Simulation summary

Sc segregant at the Σ11 (113)[1-10] STGB in fcc Cu, one solute atom per 0.85 nm² / RPBE (remark: the same calculation in r2SCAN missed its lab check) / segregation energy from a substitutional site in bulk Cu (negative if bound) (most stable site): -0.30 eV